Computed values

| Compound | System | Functional | Remark | Result |
|---|---|---|---|---|
| the reaction SiBrI* → SiI* + Br* on Si-terminated hexagonal MoSi2(10-11) | - | r2SCAN+rVV10//rev-vdW-DF2 | the same calculation in rev-vdW-DF2 missed its lab check; the surface itself rearranges | activation barrier from the adsorbed reactant 0.26 eV |
| the reaction Ir(C2H4)(Cp)* → Ir(C2H4)* + (Cp)* on Al/Ir-terminated IrAl(110) | - | RPBE//rev-vdW-DF2 | - | activation barrier from the adsorbed reactant 0.62 eV |
| the reaction cyclo[C(C(C)(CH3))CHCHC(CO)CHCH]* → cyclo[C(C(C)(CH3))CHCHC(C)CHCH]* + O* on Ru(10-11) | - | RPBE//rev-vdW-DF2 | - | activation barrier from the adsorbed reactant 1.02 eV |
| surface reaction *SiO → *O + *Si on the Mo(110) surface already carrying 10.7 oxygen atoms per nm² | 1.12 nm² cell | RPBE//rev-vdW-DF2 | the layer has a lower arrangement that the search missed; the saddle has no imaginary mode on a rigid slab; the layer rearranges into a higher form than its reference, and a lower one may exist | activation barrier from the adsorbed reactant 0.82 eV; reverse activation barrier from the separately adsorbed products 1.20 eV; energy of the transition state less that on the clean surface, both relative to the gas 1.42 eV |
| dissociation of adsorbed SiClCH₃ into adsorbed SiCH₃ and adsorbed Cl on the Ru/Si-terminated (110) surface of CsCl-type RuSi | - | optB88-vdW//rev-vdW-DF2 | the same calculation in rev-vdW-DF2 missed its lab check; the top lies below the separated reactants or products | activation barrier from the adsorbed reactant 0.51 eV |
| SiCl₂(ads) → SiCl(ads) + Cl(ads) on Ti₅Si₃(0001) with mixed Si/Ti termination | - | r2SCAN+rVV10//rev-vdW-DF2 | the same calculation in rev-vdW-DF2 missed its lab check; run without spin, with rev-vdW-DF2's change with spin added; the program warned about an electronic state; the barrier may be too low, as DFT didn't follow the whole path; the saddle is mainly another motion than the bond's breaking | activation barrier from the adsorbed reactant 0.63 eV; energy of the transition state relative to the gas-phase reactant -3.27 eV |
| N₂_ad → 2 N_ad on Rh(111) with a preadsorbed N layer of 6.0 atoms nm⁻² | 1.01 nm² cell | r2SCAN+rVV10//rev-vdW-DF2 | the same calculation in rev-vdW-DF2 missed its lab check on clean surfaces' barriers; the layer has a lower arrangement that the search missed; the slab's lower magnetic state isn't used | activation barrier from the adsorbed reactant 3.15 eV; energy of the transition state relative to the gas-phase reactant 2.43 eV; energy of the transition state less that on the clean surface, both relative to the gas 0.98 eV |
| the reaction SiHCH2CHCH2* → SiCH2CHCH2* + H* on Si-terminated IrSi(011) (axes b < a < c) | - | RPBE//rev-vdW-DF2 | - | activation barrier from the adsorbed reactant 0.22 eV |
| elementary step NH₂NH* + * → NHNH* + H* on W(110) | - | rev-vdW-DF2 | this method missed its lab check | activation barrier from the adsorbed reactant 1.02 eV |
| Mo(HBr)N_ads → MoN_ads + HBr_ads on Mo₂N(001) (β phase, Mo/N surface termination) | - | RPBE//rev-vdW-DF2 | - | activation barrier from the adsorbed reactant 0.37 eV |
| elementary step *SiH₂ → *SiH + *H on the Ni/Si-terminated (010) facet of NiSi in the cell setting with b < a < c | - | optB88-vdW//rev-vdW-DF2 | the same calculation in rev-vdW-DF2 missed its lab check; the saddle has no imaginary mode on a rigid slab | activation barrier from the adsorbed reactant 0.17 eV |
| the reaction CH2CH* → CH2C* + H* on Al-terminated γ-TiAl(110) | - | rev-vdW-DF2 | this method missed its lab check | activation barrier from the adsorbed reactant 0.31 eV |
| the reaction CCHCHC* → CHCHC* + C* on Si/Ti-terminated C54-TiSi2(131) (axes a < b < c) | - | optB88-vdW//rev-vdW-DF2 | the same calculation in rev-vdW-DF2 missed its lab check; the saddle has no imaginary mode on a rigid slab; the barrier may be too low, as DFT didn't follow the whole path | activation barrier from the adsorbed reactant 1.52 eV |
| Cl atom transfer from adsorbed Al(CH₃)ClF to the Al-terminated RuAl(100) surface, leaving Al(CH₃)F* | - | RPBE//rev-vdW-DF2 | - | activation barrier from the adsorbed reactant 0.51 eV; energy of the transition state relative to the gas-phase reactant -1.05 eV |
| the reaction Ti(NH2)CpCl* → TiCpCl* + NH2* on N/Ti-terminated TiN(100) | - | r2SCAN+rVV10//rev-vdW-DF2 | the same calculation in rev-vdW-DF2 missed its lab check | activation barrier from the adsorbed reactant 1.16 eV |
| elementary step SiH₂F* + * → SiHF* + H* on Ir(111) | - | RPBE//rev-vdW-DF2 | the saddle is mainly another motion than the bond's breaking | activation barrier from the adsorbed reactant 0.01 eV |
| reaction CH₂C(O)CHC(CH₂)O(a) → CH₂CCHC(CH₂)O(a) + O(a) on PtSi(011), Si termination, b < a < c axis convention | - | optB88-vdW//rev-vdW-DF2 | the same calculation in rev-vdW-DF2 missed its lab check; the barrier may be too low, as DFT didn't follow the whole path | activation barrier from the adsorbed reactant 1.49 eV |
| Ta(NH₃)Br₃* → TaBr₃* + NH₃* on the N-terminated ε-TaN(101̄1) surface | - | r2SCAN+rVV10//rev-vdW-DF2 | the same calculation in rev-vdW-DF2 missed its lab check | activation barrier from the adsorbed reactant 0.97 eV |
| reaction cyclo[CH(SiCl2)CHCHCHCH]* → (Cp)* + SiCl2* on Si-terminated ZrSi2(021) (axes c < a < b) | - | optB88-vdW//rev-vdW-DF2 | the same calculation in rev-vdW-DF2 missed its lab check | activation barrier from the adsorbed reactant 0.50 eV |
| formation of surface-bound Al(CH₃CH(CH₂)CH₃) and CH₃CH(CH₂)CH₃ fragments from adsorbed Al(CH₃CH(CH₂)CH₃)2 on the (111) face of Al₃Sc terminated by aluminum and scandium | - | RPBE//rev-vdW-DF2 | - | activation barrier from the adsorbed reactant 0.84 eV |
| SiCl₃N(CH₃)₂(ads) → N(CH₃)₂(ads) + SiCl₃(ads) on NbSi₂(101̄2) with Si termination | - | r2SCAN+rVV10//rev-vdW-DF2 | the same calculation in rev-vdW-DF2 missed its lab check | activation barrier from the adsorbed reactant 1.34 eV; energy of the transition state relative to the gas-phase reactant 0.61 eV |
| reaction Co(tmeda)(C2H4)Cl* → Co(tmeda)Cl* + C2H4* on Al/Co-terminated CoAl(110) | tmeda: tetramethylethylenediamine | rev-vdW-DF2 | this method missed its lab check; a pose with a barely broken bond is lower | activation barrier from the adsorbed reactant 0.63 eV |
| elementary step CH₂NH₂* + * → CH₂NH* + H* on Ni(111) | - | RPBE//rev-vdW-DF2 | - | activation barrier from the adsorbed reactant 1.26 eV |